r2SCAN+rVV10 with HSE06 band edges predicts that hexagonal MoSe2 (0001) covered by fluorite-type NiSi2 (111) (remark: this method failed a lab check: a barrier's change between two metals on one substrate) has an electron barrier height of 0.564 eV and a hole barrier height of 0.837 eV. r2SCAN+rVV10 with HSE06 band edges predicts that a Co (0001)/LiCl (001) (rock salt type) stack has an electron barrier height of 3.75 eV. r2SCAN+rVV10 with HSE06 band edges gives tetragonal LaCuOS (102) covered by cubic Ca (100) (remark: this method failed a lab check: a barrier's change between two metals on one substrate) an electron barrier height of 0.586 eV and a hole barrier height of 2.27 eV. r2SCAN+rVV10 with HSE06 band edges gives orthorhombic CaSO4 (001) covered by fcc Cu (110), fit 3 (remark: this method failed a lab check: a barrier's change between two metals on one substrate) an electron barrier height of 3.54 eV and a hole barrier height of 4.68 eV. r2SCAN+rVV10 with HSE06 band edges gives P63/mmc TaS2(0001) on Pnma SrCO3(100) (remark: this method failed a lab check: a barrier's change between two metals on one substrate) an electron barrier height of 5.09 eV and a hole barrier height of 1.32 eV. r2SCAN+rVV10 with HSE06 band edges predicts that the Sb (0001)/monolayer WSi2N4 contact (remark: this method failed a lab check: a barrier's change between two contacts, against spectra) has an electron barrier height of 1.23 eV and a hole barrier height of 1.46 eV. r2SCAN+rVV10 with HSE06 band edges predicts that trigonal Cs2PtC2 (10-10) covered by fcc Cu (111), fit 2 (remark: this method failed a lab check: a barrier's change between two metals on one substrate) has an electron barrier height of 1.48 eV and a hole barrier height of 0.0326 eV. r2SCAN+rVV10 with HSE06 band edges gives tetragonal AgInS2 (110) covered by AlB2-type YSi2 (10-10), fit 4 (remark: this method failed a lab check: a barrier's change between two metals on one substrate) an electron barrier height of -0.0798 eV and a hole barrier height of 1.53 eV. r2SCAN+rVV10 with HSE06 band edges predicts that a Ta (110)/ZrO2 (−111) (baddeleyite structure) stack has an electron barrier height of 1.30 eV. r2SCAN+rVV10 with HSE06 band edges gives cubic CdS (111)A covered by hexagonal Ti2AlC (0001) (remark: this method failed a lab check: a barrier's change between two metals on one substrate) an electron barrier height of -0.187 eV and a hole barrier height of 2.30 eV. r2SCAN+rVV10 with HSE06 band edges predicts that monolayer GaS on Ta(100) (remark: the sheet didn't stay whole; this method failed a lab check: a barrier's change between two contacts, against spectra) has an electron barrier height of 1.17 eV and a hole barrier height of 2.11 eV. r2SCAN with HSE06 band edges predicts that a Ho contact on CdS (000-1) (remark: this method failed a lab check: a barrier's change between two contacts on one III–V crystal; this method failed a lab check: a barrier's change between two nitrides or other such compounds on Si or Ge; 4f levels left out) has an electron barrier height of 0.155 eV and a hole barrier height of 2.01 eV. r2SCAN+rVV10 with HSE06 band edges predicts that orthorhombic CaBr2 (010) covered by fcc Cu (111) (remark: this method failed a lab check: a barrier's change between two metals on one substrate) has an electron barrier height of 2.77 eV and a hole barrier height of 3.12 eV. r2SCAN+rVV10 with HSE06 band edges predicts that the graphite/monolayer PtSe2 contact (remark: this method failed a lab check: a barrier's change between two contacts, against spectra) has an electron barrier height of 0.511 eV and a hole barrier height of 1.23 eV. r2SCAN+rVV10 with HSE06 band edges predicts that tetragonal ZrO2 (101) covered by 1T-PtTe2 (0001) (remark: this method failed a lab check: a barrier's change between two metals on one substrate) has an electron barrier height of 2.08 eV and a hole barrier height of 3.61 eV. r2SCAN+rVV10 with HSE06 band edges predicts that cubic RbI (100) covered by tetragonal CuAl2 (101) (remark: this method failed a lab check: a barrier's change between two metals on one substrate) has an electron barrier height of 2.39 eV and a hole barrier height of 2.21 eV.